Simulation summary

With MACE-MPA-0 (machine-learned potential), we obtain for ZrNbMoIr in No. 216 an incompressibility of 232 GPa.